First-principles data

Crystal; Symmetry; Case; Theory; Result
ordered Ge₀.₁₂₅Si₀.₈₇₅O₂; P3₁21, No. 152; Agᵢ; the study of a defect (r2SCAN, against HSE06's band edges); "ΔH_f of the defect at E_F = E_VBM + E_g/2 in its most favorable growth limit 2.27 eV; energy to form the interstitial from its elemental reservoir at a mid-gap Fermi level 2.27 eV"
Au1 Zn16 Zr2; R3m, No. 160; -; DFT-r2SCAN; E_f -0.22 eV/atom
Cl1 Mn1 O1; P2₁/m, No. 11; (001) facet; r2SCAN+rVV10; surface energy per unit area 0.12 J/m2
Ga1 Ho3 O6; Cmc2₁, No. 36; -; DFT-HSE06; "theoretical density 8.44 g/cm^3; energy relative to competing phases 5 meV per atom"
Ga2 S2 Te1; Cc, No. 9; -; DFT-r2SCAN; "theoretical density 4.39 g/cm^3; energy relative to competing phases 76 meV per atom; cohesive energy of the solid 3.38 eV/atom"
Ir1 Si1 Y1; Pnma, No. 62; (101) facet; DFT-r2SCAN; surface energy per unit area 1.31 J/m2
O6 Pt3 Zn1; Cmmm, No. 65; -; DFT-HSE06; calculated minimum direct band gap 1.28 eV
Ag1 Br4 Mn1; P2₁/c, No. 14; -; r2SCAN+rVV10; "theoretical density 5.01 g/cm^3; energy relative to competing phases 21 meV per atom; cohesive energy of the solid 2.83 eV/atom"
Ca3 Co1 Fe12 O48 Ti16; P1, No. 1; -; r2SCAN+U; total magnetic moment per atom 0.56 Bohr magnetons per atom
Nb6 Pd1 Ru1; Pm-3, No. 200; (321) facet; DFT-r2SCAN; vacuum work function 3.86 eV
Sc6As5Se; C2/m; -; DFT-r2SCAN; bulk modulus 92 GPa
Mn1 Ru3 Ti4; P4/mmm, No. 123; (103) facet; DFT-r2SCAN; surface energy per unit area 2.69 J/m2
AcAl12; I4/mmm; (310) surface; DFT-r2SCAN; surface energy per unit area 0.97 J/m2
L12 Pt₃Cd; -; neutral V_Pt; r2SCAN with the RPA's correction; RPA-corrected platinum vacancy formation energy 1.30 eV
SnO; Pmn21; O vacancy; the study of a defect in DD-RSH-CAM (with r2SCAN+rVV10's lattice and size correction); "distance of the deepest anion-vacancy transition level from the closest band edge in DD-RSH-CAM 0.86 eV; DD-RSH-CAM donor ionization energy 1.59 eV"
Cu2 Mn1 Te2; P2/c, No. 13; (100) facet; RPBE; adsorption energy of atomic carbon at the GGA-RPBE level 3.87 eV